Computed values

Within r2SCAN, an In atom (neighbours O at 2.14, 2.14, 2.17, 2.20 and 2.23 Å; nearest metal Zn at 3.13 Å; 2.63 Å from the defect) at interstitial H (charge +1; as a hydroxyl; nearest metals Ga at 2.3 Å, Ga at 2.4 Å, In at 2.6 Å, Ga at 3.0 Å and Ga at 3.0 Å) in amorphous InGaZnO4 generated with a cooling rate of 3 K/ps (remark: not checked against measurements; a learned potential made the glass; without the cell's charged background, about 0.2 eV higher per unit of positive charge; with the core hole its sign may differ) is found to have an initial-state In 1s core-level binding energy shift relative to the In average in the defect-free film of 0.64 eV and an initial-state In 1s core-level binding energy shift relative to the same atom in the defect-free structure of 0.39 eV.